Simulation summary

DFT-r2SCAN gives cubic Ca$_{4}$As$_{6}$O$_{19}$ (I23) a bulk modulus of 129 GPa.
r²SCAN+U gives monoclinic Ca$_{2}$CoAlO$_{5}$ (P2$_{1}$/c) a bulk modulus of 140 GPa.
DFT-r2SCAN gives hexagonal W$_{2}$Be$_{3}$Si (P6$_{3}$/mmc) a bulk modulus of 240 GPa.
DFT-r2SCAN gives monoclinic Al$_{3}$VO$_{7}$ (C2) a bulk modulus of 165 GPa.
DFT-r2SCAN gives tetragonal Ta$_{2}$Ni$_{8}$Cu$_{2}$Zn$_{5}$Al$_{3}$ (P4/mmm) a bulk modulus of 168 GPa.
DFT-r2SCAN gives tetragonal MnNi$_{2}$ (I4$_{1}$/amd) a bulk modulus of 174 GPa.
DFT-r2SCAN gives rhombohedral Sc$_{3}$N (R3m) a bulk modulus of 89 GPa.
DFT-r2SCAN predicts that monoclinic HfTi$_{5}$C$_{6}$ (C2/m) has a bulk modulus of 257 GPa.
r²SCAN+U gives AgFeGeO4 (I-4, No. 82) a bulk modulus of 60 GPa.
r²SCAN+U gives orthorhombic Ti$_{3}$O$_{5}$ (Cmc2$_{1}$) a bulk modulus of 182 GPa.
DFT-r2SCAN predicts that tetragonal ordered K$_{0.5}$Na$_{0.5}$MoO$_{3}$ (P4/mmm) has a bulk modulus of 211 GPa.
r²SCAN+U predicts that FeMoF6 (P2/c) has a bulk modulus of 28 GPa.